crystal  space group  theory  computed spin-orbit-corrected direct band-gap energy [eV]
monoclinic IrSiS  P2$_1$/c, No. 14  r²SCAN  1.38